Calculated properties

Task: estimate the r²SCAN result for Ta on Ge's site in GeSi3 (P-4m2) (an ordered alloy) (remark: may be far off, from a poor partition).
Answer: Bader charge of the Ta atom (defect charge +1) 0.92 e, Bader charge of the Ta atom (defect charge 0) 0.95 e and Bader charge of the Ta atom (defect charge -1) 0.89 e

Q: What does r2SCAN+rVV10 give for the band of the C-C stretch of CH3 bonded to C (mixed with the N-C stretch of CH3 bonded to N; 2 modes per cell) at the reacting site after the step N-H* + Hf(NEtMe)4 → N-Hf(NEtMe)3* + HNEtMe on (101)-oriented alpha-cristobalite SiO2 with 4.9 surface NH2 sites per nm² (computational cell 1.6 nm² in area) (remark: one of several forms of this termination; the product may have lower forms)?
A: The mean length of the stretching bonds is 1.521 Å, the Cartesian force constant between the bond's two atoms (along the bond) is 18.4 eV/Å² and the share of the named motion in the band is 27 %.

Task: estimate the ωB97M-V/SMD//B3LYP-D4 result for Ge–Si bond cleavage in Ge(SiH3)2(OH)-SiH3 (a cluster model of SiGe) by F⁻ in aqueous solution (explicit solvation by 3 further H2O, 1 mol dm⁻³ etchant, by an associative mechanism) (remark: this method missed its lab check; ωB97M-V's barriers for Ge and SiGe are far above those from measured etch rates).
Answer: gas-phase electronic part of the Gibbs energy barrier at 25 °C 11.2 kJ/mol, continuum solvation part of the Gibbs energy barrier at 25 °C 78.5 kJ/mol, zero-point part of the Gibbs energy barrier at 25 °C -5.6 kJ/mol, thermal enthalpy part of the Gibbs energy barrier at 25 °C -2.2 kJ/mol and entropic (-TΔS) part of the Gibbs energy barrier at 25 °C 60.3 kJ/mol

Task: estimate the transition-state theory on rev-vdW-DF2//r2SCAN+rVV10 (no better than guessing on published processes) result for the initial uptake of tricarbonyl(2,3-dimethylbutadiene)ruthenium after the inhibitor butanethiol (100 Pa; a full layer wherever it stays) on bare TiN(100) substrate compared with an amorphous Si3N4 substrate exposing 4.3 NH2 and 4.3 NH sites per nm² (precursor pressure of 10 Pa) (remark: this method missed its lab check on sticking probabilities; first steps on ideal surfaces, not a film's selectivity; one patch of a glass that a learned potential made; the slab has a lower form; this approach missed its lab check on selectivity; uptake on TiN(100) may be too low).
Answer: log10 of the uptake rate on TiN(100) over that on Si3N4 (150 °C) -51.3, log10 of the uptake rate on TiN(100) over that on Si3N4 (250 °C) -42.1 and log10 of the uptake rate on TiN(100) over that on Si3N4 (350 °C) -35.8

Q: What does rev-vdW-DF2 give for solid Sn(C12H28NP2Te2)2 (C12H28NP2Te2 has SMILES CC(C)P(=[Te])(N=P([Te-])(C(C)C)C(C)C)C(C)C) (crystalline molecular solid, C2/c symmetry, primitive-cell Z = 4)?
A: The density is 1.996 g/cm³ and the lattice constant along the unique axis is 9.678 Å.

Task: estimate the scalar-relativistic CCSD(T) result for a pair of neutral Mn and Ta atoms in vacuum (lowest-lying state found, central collision (b = 0), energy in the centre-of-mass frame) (remark: not checked against measurements).
Answer: distance of closest approach (at 300 eV) 0.834 Å, distance of closest approach (at 1000 eV) 0.631 Å and distance of closest approach (at 3000 eV) 0.4562 Å

Q: What does ωB97X-D3(BJ) give for the initial complex formed between MoCl4 and N2H4 in the gas phase before protolytic cleavage to Mo(NH2NH)Cl3 and HCl (spin multiplicity 3)?
A: The Mo-Cl distance (bond that the reaction breaks) is 2.26 Å, the Mo-Cl Mayer bond order (bond that the reaction breaks) is 1.03, the H-N distance (bond that the reaction breaks) is 1.02 Å, the H-N Mayer bond order (bond that the reaction breaks) is 0.98, the Mo-N distance (bond that the reaction forms) is 2.25 Å and the Mo-N Mayer bond order (bond that the reaction forms) is 0.50.

Q: What does HISS give for N on O's site in amorphous In-Zn oxide (In:Zn = 2:1) (at an O site originally bonded to Zn at 2.07 Å, Zn at 2.10 Å, In at 2.17 Å, In at 2.32 Å) (remark: a learned potential made the glass; not checked against measurements, and a related check on crystals missed; one site in one model)?
A: The transition level below conduction band (+1/-1) is 0.69 eV and the transition level above valence band (+1/-1) is 2.09 eV.

Q: What does r2SCAN+rVV10 give for a shorted PbTiO3-based FeCAP (P4mm phase, (001) orientation) with Al(001) electrodes (17 cation planes thick, ending in TiO2, fcc Al strained to fit the film, abrupt single-domain model) (remark: not checked against measurements; carriers spilled into the film in r2SCAN+rVV10, so barriers and fields reflect a pinned band edge, not the interface)?
A: The out-of-plane polarization in the film's middle as a share of the bulk's is 93 %.

Q: What does r2SCAN+rVV10 give for the reaction H2O(g) → OH* + H* (dissociative adsorption) at the two atoms of one dimer (bare Si and bare Si) on otherwise H-passivated Si(001)-2×1 surface (slab model with a 2.36 nm² lateral cell) (remark: not checked against measurements)?
A: The adsorption energy before reaction (negative if bound) is -0.78 eV and the reaction energy (from the separated reactants to the product) is -2.81 eV.

Task: estimate the CCSD(T)//ωB97X-D3(BJ) result for the gas-phase dissociative ionization e⁻ + RuO2F2 → RuOF2 + O⁺ + 2 e⁻ (remark: not checked against measurements; some of this molecule's thresholds have a large triples correction).
Answer: thermochemical threshold energy at 0 K 17.19 eV

Q: What does RPBE ΔSCF on r2SCAN+rVV10 geometries give for a Zn atom (bonded to 2 C, and to 2 Si and 2 Ti of the surface) of intact adsorbed ZnEt2 on bare (001) surface of C54-TiSi2 (adsorbate coverage of 0.64 per nm²) (remark: its lab check passed, but had no case like this; the thin slab distorts; the surface is metastable, as it has a lower form; its calibration, in a metal, may not carry over)?
A: The core-level Zn 2p3/2 binding energy (from the Fermi level, calibrated to one measured line) is 1021.49 eV.

Task: estimate the r²SCAN result for a Zn atom (bonded to 4 O; 3.00 Å from the defect) at interstitial H (charge -1; as H on metal; nearest metals Zn at 1.6 Å, Zn at 1.9 Å, In at 2.7 Å, Zn at 2.9 Å and Zn at 2.9 Å) in a-In-Zn-O (cation ratio In:Zn = 1:3) (remark: not checked against measurements; a learned potential made the glass; usually not the lowest form at this charge; includes a lasting rearrangement of the glass; without the cell's charged background, about 0.2 eV higher per unit of positive charge; with the core hole its sign may differ).
Answer: initial-state Zn 1s binding-energy shift (relative to its element's mean in the defect-free film) -0.39 eV and initial-state Zn 1s binding-energy shift (relative to the same atom without the defect) -0.18 eV

Q: What does RPBE on rev-vdW-DF2 geometries give for one Au atom on a perfect, vacancy-free 1H-TaS2 ML sheet (freestanding) (remark: not checked against measurements)?
A: The barrier to pass through the sheet from where it lands is 3.43 eV.

Q: What does LAK on r2SCAN geometries give for an H atom (of a hydroxyl; nearest O at 0.979 and 1.81 Å; its O has Zn at 1.93 Å (which has 4 O), In at 2.13 Å (6 O), Zn at 2.17 Å (5 O)) at interstitial H (charge +1; as a hydroxyl; nearest metals Zn at 2.2 Å, Zn at 2.4 Å, In at 2.5 Å, Ga at 2.7 Å and Ga at 2.8 Å) in amorphous InGaZnO4 (a-InGaZnO4) (remark: such values missed their lab check, which had only other elements; a learned potential made the glass)?
A: The quadrupole coupling C_Q of ²H is 0.249 MHz and the field-gradient asymmetry η is 0.04.

Task: estimate the transition-state theory on rev-vdW-DF2//r2SCAN+rVV10 result for MoOF4 adsorbed on a full inhibitor layer of acetic acid (bound by AcOH + NH2* → C2H3O2* + NH3; 4.3 per nm²) on amorphous Si3N4 with 4.3 NH2 and 4.3 NH per nm² (1.16 nm² cell, gas at 10 Pa) (remark: not checked against measurements; one patch of a glass that a learned potential made; the slab has a lower form; with estimated vibrations).
Answer: log10 of the equilibrium fractional coverage by the intact molecule, ignoring reactions (400 °C) -4.5

Q: What does PBEsol give for antipolar orthorhombic (Pbca) ZrO2 with La on 3.12% of the cation sites and Ta on 3.12% of the cation sites (stress-free, one quasi-random Zr30LaTaO64 cell) (remark: not checked against measurements)?
A: The computed band gap (counting any defect levels) is 3.56 eV.

Q: What does r²SCAN give for an O atom (bonded to 2 In, 1 Ga and 1 Zn; 2.52 Å from the defect) at an O vacancy holding one H (charge -1; as H on metal; the missing O was bonded to 2 In and 2 Zn; nearest metals Zn at 1.5 Å, Zn at 2.1 Å, In at 2.5 Å, In at 2.5 Å and In at 2.9 Å) in In-Ga-Zn oxide (amorphous, 2:1:1 metal atomic ratio) (remark: such values missed their lab check; a learned potential made the glass; it may ionize in a larger cell; metals trap two of the electrons, and in HSE06 such forms are almost never as stable as charge +1; includes a lasting rearrangement of the glass)?
A: The quadrupole coupling C_Q of ¹⁷O is -2.91 MHz and the field-gradient asymmetry η is 0.40.

Task: estimate the r2SCAN+rVV10 result for polar orthorhombic (Pca21) Hf0.5Zr0.5O2 with Se on 3.12% of the anion sites (stress-free, one quasi-random Hf16Zr16O62Se2 cell) (remark: not checked against measurements).
Answer: Hill bulk modulus 206 GPa and Hill shear modulus 96 GPa

Q: What does rev-vdW-DF2 give for N2H4(ads) → NH2NH(ads) + H(ads) on Ir(111) at a NH precoverage of 7.8 nm⁻² (slab area 1.03 × 10⁻¹⁴ cm² per cell)?
A: The N-H distance in the transition state (breaking bond) is 1.70 Å, the magnitude of the transition state's imaginary frequency (rigid slab) is 335 cm-1, the net Bader charge on the adsorbate in the transition state is -0.21 e and the zero-point correction to the forward barrier is -0.22 eV.

Q: What does ωB97X-D3(BJ) give for gaseous GeF2(OH) (name: difluoro(hydroxo)germanium)?
A: The Hirshfeld charge on the Ge atom is 0.58 e, the least positive Hirshfeld charge on one F atom is -0.23 e, the most positive Hirshfeld charge on one F atom is -0.22 e, the Hirshfeld charge on the hydroxo ligand is -0.12 e, the Hirshfeld spin population on the Ge atom is 0.66 and the Hirshfeld spin population on each F atom is 0.09.

Q: What does RPBE//r2SCAN+rVV10 give for the etch reaction ZrF4(s) + 2 HNMe2(g) → ZrF2(NMe2)2(g) + 2 HF(g) of ZrF4 (bulk) (C2/c) (remark: only r2SCAN+rVV10 has a lab check's verdict)?
A: The overall reaction energy per atom removed is 2.86 eV.

Q: What does HSE06 give for Na on Hf's site in monoclinic HfO2 (P21/c) (charge -2, spin 1/2, about C1 symmetry, nucleus: Hf with 7 O at 2.03 to 2.31 Å, 2.04 Å from the atom with the most spin) (remark: this charge is never the stable one)?
A: The net spin on the atom (in its Voronoi cell) is -0.015 electrons, the net s spin on the atom (in its PAW sphere) is -0.001 electrons, the net p spin on the atom (in its PAW sphere) is -0.001 electrons and the net d spin on the atom (in its PAW sphere) is -0.015 electrons.

Task: estimate the ωB97M-V//ωB97X-D3(BJ) result for the entrance-channel complex of the gas-phase WF6 + AlH3 → WHF5 + AlH2F exchange reaction (in the singlet electronic state) (remark: not checked against measurements).
Answer: enthalpy at 298 K relative to the separated reactants -17.4 kJ/mol

Q: What does HSE06 give for a vacancy of S in free-standing monolayer WSSe (Janus 2H)?
A: The most stable charge with Fermi level in mid gap is 0.00 e, the highest stable charge is 0.00 e and the lowest stable charge is -1 e.

Q: What does ωB97M-V/C-PCM//B3LYP-D4 give for the aqueous cleavage of the Ge-H bond of GeH(GeH3)2-H (a cluster model of germanium) by NH3 (3 further explicit waters, etchant at 1 mol/L, direct path with no adduct) (remark: this method missed its lab check; no saddle was found, so a constrained structure stands in for it)?
A: The Gibbs energy of the first transition state relative to the separated reactants (Ge-N forms and Ge-H breaks, 25 °C) is 180.9 kJ/mol.

Q: What does ωB97M-V without VV10//ωB97X-D3(BJ) give for gaseous TeMe(SMe) (name: (methanethiolato)(methyl)tellurium) (remark: not checked against measurements)?
A: The mean static electronic polarizability is 13.5 Å³.

Task: estimate the scalar-relativistic PBE0 result for a pair of neutral Rb and Hg atoms in vacuum (lowest-lying state found, central collision (b = 0), energy in the centre-of-mass frame) (remark: not checked against measurements).
Answer: distance of closest approach (at 1 eV) 2.673 Å, distance of closest approach (at 3 eV) 2.306 Å, distance of closest approach (at 10 eV) 1.883 Å, distance of closest approach (at 30 eV) 1.546 Å, distance of closest approach (at 100 eV) 1.225 Å and distance of closest approach (at 300 eV) 0.968 Å

Q: What does ωB97M-V//ωB97X-D3(BJ) give for gaseous SiMe2(NEt2) (name: (diethylamido)dimethylsilicon)?
A: The Si 3p share of the orbital emptied by vertical ionization is 47 %, the N 2p share of the orbital emptied by vertical ionization is 18 %, the Si 3s share of the orbital emptied by vertical ionization is 13 %, the C 2p share of the orbital emptied by vertical ionization is 8 %, the H 1s share of the orbital emptied by vertical ionization is 7 % and the share of the orbital emptied by vertical ionization that lies outside the free atoms' occupied shells is 5 %.

Task: estimate the ωB97M-V//ωB97X-D3(BJ) result for the gas-phase dissociation CoCp(CNMe)⁺ → Co(CNMe)⁺ + Cp (CNMe: methyl isocyanide) (remark: not checked against measurements).
Answer: dissociation energy at 0 K 3.26 eV

Q: What does RPBE//rev-vdW-DF2 give for the formation of MoO(HCl)NCl* from MoO(NH)Cl2* on the Mo/N-terminated (001) surface of β-Mo2N (remark: this method puts whole depositions too far uphill; a bond is so stretched that an adsorbate may be little more than its pieces)?
A: The reaction energy (each species adsorbed separately) is 2.05 eV.

Task: estimate the ωB97X-D3(BJ) result for gaseous InMe2(OSiMe3) (name: dimethyl(trimethylsiloxo)indium).
Answer: In-C distance (center to ligand) 2.131 Å, In-O distance 2.000 Å, C-In-C angle 138 degrees, smallest C-In-O angle 109 degrees and largest C-In-O angle 113 degrees